Computed values

| Compound | Space group | Case | Functional | Remark | Result |
|---|---|---|---|---|---|
| In₂Ag | P4/mmm | - | r2SCAN meta-GGA | - | ρλ along the c-axis 12.93 10⁻¹⁶ Ω m² |
| MoWTaP₃ | R3 | - | r2SCAN meta-GGA | - | ρλ along the c-axis 8.414 10⁻¹⁶ Ω m² |
| AlPd₂ | I4/mmm | - | DFT (PBEsol) | - | ρλ along the c-axis 9.666 10⁻¹⁶ Ω m² |
| RhTa₂ | I4/mcm | at the lattice parameters of Ta₂Co | r2SCAN meta-GGA | - | ρλ along the c-axis 13.38 10⁻¹⁶ Ω m² |
| ScSrBa₂ | P4mm | - | r2SCAN meta-GGA | doubtful: two programs disagree under PBEsol | ρλ along the c-axis 35.73 10⁻¹⁶ Ω m² |
| RhWV₂ | P4/mmm | - | r2SCAN meta-GGA | - | ρλ along the c-axis 10.11 10⁻¹⁶ Ω m² |
| Ca2Cu3 | P-3m1 | - | DFT (PBEsol) | - | ρλ along the c-axis 15.04 10⁻¹⁶ Ω m² |
| Al₃Ru₂ | I4/mmm | - | r2SCAN meta-GGA | - | ρλ along the c-axis 31.81 10⁻¹⁶ Ω m² |
| LiIr₃ | P4/mmm | at the lattice parameters of Ir₃Zn | DFT (PBEsol) | - | ρλ along the c-axis 9.070 10⁻¹⁶ Ω m² |
| Nb3Rh2Pt | P4/mmm | - | DFT (PBEsol) | - | ρλ along the c-axis 7.632 10⁻¹⁶ Ω m²; VRH Poisson's ratio 0.327; longitudinal sound speed in the polycrystalline material 5.576 km s⁻¹; speed of sound (shear waves, polycrystal) 2.826 km s⁻¹; Debye temperature ΘD from the average sound velocity 378.4 K |
| SnSr₂BaN | P4/mmm | - | r2SCAN meta-GGA | - | ρλ along the c-axis 14.52 10⁻¹⁶ Ω m² |
| CuAu₃Hf₂ | P4mm | - | r2SCAN meta-GGA | - | ρλ along the c-axis 42.82 10⁻¹⁶ Ω m² |
| AlCu₂Sc₃ | P4/mmm | at the lattice parameters of Ti₃Cu₂Al | r2SCAN meta-GGA | - | ρλ along the c-axis 8.032 10⁻¹⁶ Ω m² |
| Cu₅W | R32 | at the lattice parameters of WPt₅ | DFT (PBEsol) | doubtful: the cells may be in different spin or electronic states, so their differences needn't come from the stated change | ρλ along the c-axis 29.17 10⁻¹⁶ Ω m² |
| Ga₂Sc₂La | I4/mmm | - | r2SCAN meta-GGA | - | ρλ along the c-axis 17.42 10⁻¹⁶ Ω m² |
| AgCuMg₄ | P4/mmm | - | DFT (PBEsol) | - | ρλ along the c-axis 12.09 10⁻¹⁶ Ω m² |